DFT results

1. Ti(CH3)Cl3 on H-covered, Si-terminated TiSi2(111) (C54 phase, H coverage 17.6 nm⁻²), lateral cell area: 1.36 nm²: rev-vdW-DF2 (remark: the surface itself rearranges; the layer rearranges into a higher form than its reference, and a lower one may exist; it may split as it lands; the layer has a lower arrangement that the search missed; the search may have missed a lower arrangement of the layer; may include a further rebuilding of the surface) r_max(Ti–Cl), adsorbate-internal bonds 2.43 Å